clean α-Al2O3(0001) surface, reaction AlCl3* + en(g) → AlCl3(en)* (en = ethylenediamine) at a top Al atom (originally bonded to 3 O), 1.37 nm² surface cell
functional: r2SCAN+rVV10
remark: not checked against measurements; a state may be metastable
reaction energy ΔE for taking up the ligand: -0.03 eV

(010)-oriented monoclinic HfO2 between two (001)-oriented TiN electrodes with O added at an areal density of 7.5 nm⁻², added O atom (bonded to 6 Ti at 2.15 to 2.48 Å; 4.4 Å into the electrode from the electrode's outer plane) at O on N's site (4.4 Å into the electrode from the electrode's outer plane) in a stack
functional: LAK ΔSCF on r2SCAN geometries
remark: atoms' shifts narrowly missed their lab check; one small model of the interface; the shift's zero is unsure by a few tenths of an eV; includes this model's interface dipole
O 1s CLS vs. the average BE 3–5.5 Å from the metal in defect-free m-HfO2(010): 0.22 eV

silicon-rich hydrogenated amorphous silicon nitride (SiN:H) with 13% H (modelled as Si52N56H16), reaction Si-H + NH3 → Si-NH2 + H2 of one molecule with one Si-H bond, at one 1.49 Å bond picked for a low product, with the attacked Si bonded to 1 H, 2 N and 1 Si, and the leaving H to 1 Si
functional: r2SCAN+rVV10
remark: not checked against measurements; the glass is a bond-switching model
energy of the unreacted molecule adjacent to the bond vs. the isolated molecule and guest-free glass: -0.48 eV

monoclinic zirconium dioxide, carbon–lanthanum defect pair (CO–LaZr), charge 0, at a 4-fold site of O, C1 symmetry, local vibrational mode: the highest of 2, mainly a stretch of O-C
functional: RPBE at r2SCAN's lattice
remark: its lab check passed, but had no case like this
harmonic frequency: 1036 1/cm

the gas-phase dissociative electron attachment e⁻ + AlMe2(CH2SiMe3) → AlMe2⁻ + CH2SiMe3
functional: CCSD(T)//ωB97X-D3(BJ)
remark: not checked against measurements
reaction threshold energy from thermochemistry at 0 K: 2.64 eV

interstitial H near the interface of orthorhombic Hf0.5Zr0.5O2(100) on amorphous Al2O3, 6.4 Å into the orthorhombic Hf0.5Zr0.5O2 from interface 1, bonded to 1 O at charge +1, bonded to 1 Hf + 2 Zr at charge -1
functional: HSE
remark: one site in one model; a metastable level; the H stays a proton, with its electrons on the stack's own atoms; this method missed its lab check
ε(+1/0) − E_VBM (orthorhombic Hf0.5Zr0.5O2): 5.15 eV
EC − ε(+1/0) for orthorhombic Hf0.5Zr0.5O2: 0.42 eV
+1/0 CTL referenced to the VBM of amorphous Al2O3: 4.95 eV
EC − Et (+1/0, a-Al2O3): 0.49 eV
ε(0/-1) − E_VBM (orthorhombic Hf0.5Zr0.5O2): 2.62 eV
EC − ε(0/-1) for orthorhombic Hf0.5Zr0.5O2: 2.95 eV

amorphous In-Ga oxide (In:Ga = 1:1), Ga atom (bonded to 5 O at 1.88 to 1.98 Å), defect-free, quenched sample 7
functional: HSE06 on r2SCAN geometries
remark: such values missed their lab check; a learned potential made the glass
C_Q (e²qQ/h) of ⁷¹Ga: 8.7 MHz

amorphous In-Ga oxide (In:Ga = 2:1), Ga atom (bonded to 6 O; 3.72 Å from the defect) at an O vacancy holding one H (charge +1; as H on metal; the missing O was bonded to 2 In and 2 Ga; nearest metals In at 1.9 Å, Ga at 2.0 Å, In at 2.1 Å, Ga at 2.9 Å and Ga at 3.6 Å)
functional: r²SCAN
remark: not checked against measurements; a learned potential made the glass; includes a lasting rearrangement of the glass; without the cell's charged background, about 0.2 eV higher per unit of positive charge; with the core hole its sign may differ
ΔEB(Ga 1s, initial state) with respect to the pristine-film Ga average: 0.12 eV
Ga 1s binding energy shift in the initial-state approximation, relative to the same atom without the defect: 0.01 eV